Computed values

yttrium aluminum oxide (YAlO3) (space group #140) was studied in PBEsol+D3(BJ)-ATM (remark: without LO-TO splitting), where its highest optical phonon frequency at Γ equals 803 cm⁻¹.
Within DFT (PBE), Mg5S2Se2Te (space group #160) is found to have a harmonic average of the effective mass of holes over crystal directions of 0.491 m₀.
2H-WSe2 (space group #194) was studied in optB88-vdW, where its bulk modulus K equals 53 GPa. Experimentally, it has a bulk modulus of 72 GPa.
Within r2SCAN meta-GGA, Na2Cu4S3 (space group C2/m) is found to have a minimum distance from Cu to its nearest neighbors of 2.251 Å and a longest Cu–X distance (X = first-shell neighbor) of 2.789 Å.
Within PBE+D3(BJ), WSTe (space group #187) (+2.4% uniaxial strain along [11-20]) is found to have a cell parameter along the c axis of 12.90 Å, a theoretical density of 9.163 g/cm3, an average nearest-neighbor distance of 2.563 Å, a minimum distance from S to its nearest neighbors of 2.435 Å, a longest S–X distance (X = first-shell neighbor) of 2.457 Å and a mean strain normal to the load axis of -0.421 %.
Hg3SeTe2 (space group #164) (at 1 GPa) was studied in DFT (PBE) (remark: doubtful), where its DOS near EF (about ±0.2 eV) equals 0.527 states/eV per atom.
Co2FeMg (space group Fm-3m) was studied in SevenNet-0 (machine-learned potential), where its formation energy per atom equals 0.0 eV/atom.
Within rev-vdW-DF2, tungsten molybdenum vanadium sulfide (WMo2VS8) (space group #44) (-1.2% biaxial strain in the (010) plane) is found to have a calculated band gap of 0.0 eV.
Within PET-MAD-S 1.6 (machine-learned potential), tungsten titanium silicide (WTiSi4) (space group #12) is found to have a shear modulus (VRH average) of 133.0 GPa and a Young's modulus (Voigt–Reuss–Hill average) of 311.2 GPa.
Within DFT (PBEsol), MnCo intermetallic (space group #187) is found to have a theoretical density of 9.448 g/cm3, an average nearest-neighbor distance of 2.403 Å, a unit-cell parameter a of 2.435 Å, a cell parameter along the c axis of 3.897 Å and an average of the 12 shortest interatomic distances from the Mn site of 2.419 Å.
AlVO4 (space group I41/a) was studied in DFT (PBEsol) (remark: without LO-TO splitting), where its highest optical phonon frequency at Γ equals 826 cm⁻¹.
Within revPBE, NiPd intermetallic (space group #187) is found to have a DOS near EF (about ±0.2 eV) of 1.929 states/eV per atom, a spin polarization near the Fermi level of -83.13 % and a largest single-site spin moment (m_max) of 0.850 μB.
Within DFT (PBEsol), VOF (space group Pnma) is found to have a calculated band gap of 0.0 eV.
thallium aluminum hydride (TlAlH4) (space group #119) was studied in DFT (PBE), where its harmonic average of the effective mass of holes over crystal directions equals 0.979 m₀.
Within DFT-LDA, CuInAsCl (space group #24) is found to have a formation energy per atom of -0.3 eV/atom.
Within DFT (PBE), a sheet of titanium rhenium sulfide (TiReS4) is found to have a DOS near EF (about ±0.2 eV) of 0.306 states/eV per atom.
Within DFT (PBE), manganese niobium molybdenum oxide (Mn2NbMoO8) (space group #6) (remark: doubtful) is found to have a DOS near EF (about ±0.4 eV) of 0.325 states/eV per atom and a largest single-site spin moment (m_max) of 3.509 μB.
Within HSE06@PBE, rock-salt PbTe (space group #225) (at 1.5 GPa) is found to have a calculated band gap of 0.9 eV. Measurements on PbTe (Fm-3m) at ambient pressure find a band gap of 0.3 eV (approximate).
Within DFT (PBE), zinc-blende CdS (space group #216) (-1% biaxial strain in the (110) plane) is found to have a calculated band gap of 1.0 eV. Measurements on unstrained CdS (zincblende, F-43m) find a band gap of 2.4 eV (300 K, direct).
Within DFT (PBEsol), Ba2SnTiO6 (space group Amm2) (+1% uniaxial strain along [001]) is found to have an electron effective mass m* of 0.44 m₀.
zinc cadmium telluride (ZnCd5Te6) (space group #157) (-1% biaxial strain in the (0001) plane) was studied in r2SCAN meta-GGA, where its elastic strain energy equals 1.980 meV per atom and its average of the two in-plane principal stresses (tension taken as positive) equals -0.795 GPa.
In3Al2As4Sb (space group Cm) was studied in GW (G0W0 from PBEsol), where its calculated Eg (direct) equals 0.846 eV.
Within r2SCAN+D3(BJ), AlB3N4 (space group #44) (at 1.5 GPa) is found to have a volume of 10 Å3/atom.
Within LDA+SOC, hafnium molybdenum nitride (HfMo3N4) (space group #164) (remark: doubtful: it includes the strain energy of another functional's geometry) is found to have a formation energy per atom of -1.0 eV/atom.